First-principles data

Compound & Space group & Case & Functional & Surface formation energy [J/m^2] \\
\hline
Pd₄CaBaSi₄(001) surface & P4/nmm, tetragonal & - & r2SCAN & 0.79 \\
Mn2Ga9 & P21/c & (20-1) surface & r2SCAN & 0.88 \\